{"compound": "Sn3TeSeS4", "system": "2D slab", "method": "TPSS", "remark": "doubtful", "electron affinity χ [eV]": 5.03}
{"compound": "BaSF(100) slab", "space_group": "#12", "system": "5.9-Å-thick slab", "method": "r²SCAN", "γ_surf [J m⁻²]": 0.68}
{"compound": "Y3RhGa3Sn2", "space_group": "P-62m", "method": "optB86b-vdW", "DOS within ~0.2 eV of EF [states/eV per atom]": 0.345}
{"compound": "HfTaSe2Te2", "space_group": "#10", "system": "Hf-site Bi (Bi_Hf), 1 in every 4 substituted", "method": "r²SCAN+D3(BJ)", "DOS within ~0.4 eV of EF [states/eV per atom]": 0.383}
{"compound": "NbRuAu", "space_group": "#63", "method": "GGA-PBEsol", "DOS within ~0.2 eV of EF [states/eV per atom]": 0.504, "VRH shear modulus G [GPa]": 70.26, "Hill-averaged Young's modulus [GPa]": 190.4, "Poisson's ratio from the Hill-averaged bulk and shear moduli": 0.355, "longitudinal sound velocity vl (polycrystalline) [km s⁻¹]": 4.802, "polycrystalline shear wave velocity [km s⁻¹]": 2.276}
{"compound": "ZrCuGa", "space_group": "Pnma", "system": "(010) surface, 6.2 Å film", "method": "GGA-PBEsol", "computed VBM–CBM gap [eV]": 0.00}
{"compound": "A15 Mo3Ir", "system": "Mo-site La (La_Mo), 1 in every 24 substituted", "method": "GGA-PBEsol", "substitution energy E_sub [eV]": 2.80}
{"compound": "zirconium monotelluride", "space_group": "#187", "system": "Te-site Se (Se_Te), 1 in every 18 substituted", "method": "HSE06", "substitution energy E_sub [eV]": -0.66}
{"compound": "germanium telluride", "space_group": "#156", "system": "2D slab, 3-layer slab", "method": "rVV10", "remark": "doubtful", "IP [eV]": 4.97}
{"compound": "YZr3Al8", "space_group": "#160", "system": "Zr-site Nb (Nb_Zr) (next to 12 Al and 4 Zr), 1 in every 12 substituted", "method": "BLYP", "DOS within ~0.4 eV of EF [states/eV per atom]": 0.422}
{"compound": "YCo2Ga2(100) slab", "space_group": "#139", "system": "4.0-Å-thick slab", "method": "HSE06", "remark": "doubtful: it includes the strain energy of another functional's geometry", "γ_surf [J m⁻²]": 1.11}
{"compound": "Ca3Pd2Au7", "space_group": "C2/m", "system": "(100) surface, 13.5 Å film", "method": "HSE06", "workfunction [eV]": 3.78}
{"compound": "Ga4BAs3Sb2(11-20) slab", "space_group": "#160", "system": "4.0-Å-thick slab", "method": "HISS", "remark": "doubtful: it includes the strain energy of another functional's geometry", "γ_surf [J m⁻²]": 0.54}
{"compound": "VCo7", "space_group": "#225", "method": "PBEsol+DMFT", "maximum long-time d-shell magnetic moment in the paramagnetic phase [μB]": 0.741, "maximum instantaneous local moment of a d shell [μB]": 1.894}
{"compound": "YTi2Ga2", "space_group": "I4/mmm", "system": "(100) surface, 6.0 Å film", "method": "HSE06", "workfunction [eV]": 3.55}
{"compound": "TiWCr2N2(110) slab", "space_group": "#99", "system": "4.1-Å-thick slab", "method": "PET-OMat-S (machine-learned potential)", "γ_surf [J m⁻²]": 1.64}
{"compound": "Ba2Lu2O5", "space_group": "P4/mmm", "system": "Cl substituting for O (6-fold site), 1 in 20", "method": "GGA-PBEsol", "remark": "doubtful", "total spin moment per cell [μB]": 0.111, "maximum spin magnetic moment on a single atom [μB]": 0.005}
{"compound": "WTe3O12", "space_group": "#148", "method": "HSE06", "remark": "doubtful: it includes the strain energy of another functional's geometry", "energy relative to the composition-weighted average of TeO3 and WO3 in their R-3c forms [meV per atom]": 1.431}
{"compound": "thiospinel Lu2FeS4", "method": "PBEsol+DMFT", "maximum long-time d-shell magnetic moment in the paramagnetic phase [μB]": 3.444, "maximum instantaneous local moment of a d shell [μB]": 3.508}
{"compound": "Mg6MnGa2", "space_group": "#189", "method": "vdW-DF-cx", "remark": "not the ground state", "DOS within ~0.2 eV of EF [states/eV per atom]": 0.617, "spin polarisation of the electronic states near the Fermi level [%]": -47.09, "maximum spin magnetic moment on a single atom [μB]": 3.320}
{"compound": "Mn2AlSi", "space_group": "#123", "method": "r²SCAN", "formation energy from the elements [eV per atom]": -0.19}
{"compound": "ScNiPt3Au", "space_group": "R3m", "method": "HSE06", "formation energy from the elements [eV per atom]": -0.67}
{"compound": "Mg3PdAl3Ge2", "space_group": "P-62m", "method": "GGA-PBEsol", "bulk elastic modulus [GPa]": 81}
{"compound": "CsCuF3", "space_group": "I4/mcm", "system": "(100) surface, 6.5 Å film", "method": "r²SCAN", "computed VBM–CBM gap [eV]": 0.00}
{"compound": "Y2Sc2Cu4O4TeSe3", "space_group": "#107", "method": "r²SCAN", "formation energy from the elements [eV per atom]": -2.07}
{"compound": "Pd2Sn4Sb", "space_group": "#166", "system": "neutral Sb-on-Pd antisite defect (Sb_Pd), 28-atom supercell, referenced to the pure elements", "method": "HSE06", "remark": "doubtful: it includes the strain energy of another functional's geometry", "E_form [eV]": 2.11}
{"compound": "CdZn2Se3(11-20) slab", "space_group": "#156", "system": "4.1-Å-thick slab", "method": "PET-OMAD-S (machine-learned potential)", "γ_surf [J m⁻²]": 0.29}
{"compound": "TiCu2(10-10) slab", "space_group": "#191", "system": "3.6-Å-thick slab", "method": "r²SCAN", "γ_surf [J m⁻²]": 2.27}
{"compound": "MgZrIrCo", "space_group": "#216", "system": "Co-site Ni (Ni_Co), 1 in every 8 substituted", "method": "r²SCAN", "lattice parameter a [Å]": 6.320, "average bond length at the dopant site (8 nearest neighbors) [Å]": 2.745, "relative change in volume per atom [%]": 1.983}
{"compound": "Ti7Ni3", "space_group": "P63mc", "system": "(10-10) surface, 13.5 Å film", "method": "BLYP", "remark": "doubtful: it includes the strain energy of another functional's geometry", "γ_surf [J m⁻²]": 1.63}
{"compound": "ScTi2Sb(001) slab", "space_group": "#63", "system": "8.0-Å-thick slab", "method": "GGA-PBEsol", "workfunction [eV]": 3.91}
{"compound": "TiMo3Ga2C2", "space_group": "#156", "system": "neutral Ga vacancy defect (v_Ga) (next to 6 Ga and 6 Mo), 32-atom simulation cell", "method": "r²SCAN", "DOS within ~0.4 eV of EF [states/eV per atom]": 0.459}